Simulation summary

HSE06 run on ordered GeSe₀.₂₅S₀.₇₅ in P1̄, Ni replacing Ge (Ni_Ge), ordered alloy, 2i site 3-fold coordinated by S, average bond length 2.44 Å, elemental reservoirs (remark: a hybrid suits this metal reservoir poorly; not checked against measurements) finished: midgap formation energy = -0.43 eV, equilibrium charge state for a mid-gap Fermi level = -1 e, ΔE_f(q = 0) with the Fermi energy at the VBM = -0.21 eV, ΔE_f(q = -1) with the Fermi energy at the VBM = 0.39 eV
ωB97M-V/SMD//B3LYP-D4 with no outer waters run on aqueous [VO(C6H6O7)(OH)(H2O)], distorted octahedral, singlet, ligand bound by 1 alcohol O and 2 carboxyl O, protonated at carboxyl O ×2; ligand, in any protonation state: citrate finished: V–O(ligand alcohol) Wiberg bond index = 0.86, lowest V–O(carboxyl) Wiberg bond index = 0.09, maximum V–O(carboxyl) Wiberg bond index (WBI) = 0.47, Wiberg index of the vanadium–oxo bond = 2.06, Wiberg bond index (WBI) between V and the hydroxo ligand = 0.96, Wiberg bond order between V and coordinated water = 0.33
r2SCAN on HSE06 geometries run on AlN, Zr replacing Al (Zr_Al), charge 0, spin 1/2, about Cs symmetry, nucleus: Zr with 5 N at 2.06 to 2.74 Å, part of the defect and with the most spin finished: ∫(ρ↑ − ρ↓) dV over the atom's Voronoi cell = 0.597 electrons
HSE06-D3(BJ)//r2SCAN+rVV10 run on Cl/NH-terminated β-Si₃N₄(0001) (6.0 Cl/nm², 6.0 NH/nm²), etch step (*N)SiCl3 + HCl(g) → *NH + SiCl4(g) (HCl breaking the last Si-N back bond; once the site has reacted with 2 HCl), A_cell = 1.50 nm² (remark: includes the strain of a crowded layer; one edge is a state of the slab's back) finished: vacuum-aligned lowest unoccupied level of the product slab, free of gaseous products = -1.90 eV
ωB97M-V/C-PCM//B3LYP-D4 run on aqueous reaction of OH⁻ and N(CH₃)₄⁺ with Si(NH₂)₂(OH)-N(SiH₃)₂ (a model cluster for Si3N4) that breaks the Si–N bond, associative alternative to the most favorable pathway found, 1 M etchant as a preformed complex, 3 added explicit waters (remark: this method missed its lab check; ωB97M-V's Si-N barriers are far below those from measured etch rates) finished: activation free energy at 25 °C (largest rise from the reactants or any earlier minimum) = 58.8 kJ mol⁻¹
r²SCAN run on a Si dangling bond (backed by three Si) with P in place of the Si near the interface of nitrided SiO2 on Si(001), 1.4 Å into the Si from interface 1 (remark: one site in one model; not checked against measurements) finished: passivation reaction energy (negative if exothermic) exchanging atoms with black P and Si (Fermi level at mid-gap of Si) = -1.44 eV
HSE06 run on vacant O site near the boundary between non-crystalline HfO₂ and non-crystalline Al₂O₃, distance to interface 1 = 5.0 Å, in a-Al₂O₃, Al coordination number 3 (remark: one site in one model) finished: spin-only total magnetic moment of the supercell, charge state 0 = 0.00 μ_B, d_min(Al–Al) across the vacancy, q = 0 = 2.82 angstrom
HSE06 run on GaN, complex of Fe replacing Ga and As replacing N (Fe_Ga–As_N), charge +2, spin 5/2, about Cs symmetry, nucleus: Ga with 3 N at 1.89 to 1.90 Å and 1 As at 2.42 Å, 4.0 Å from the atom with the most spin, mean of 2 alike (remark: a state with opposed spins is lower; not HSE06's ground state; the isotropic part lacks core polarization) finished: ⁶⁹Ga isotropic hyperfine coupling = -16.5 MHz, Ga-69 dipolar hyperfine constant A_dip (A∥ = A_iso + 2A_dip) = 3.74 MHz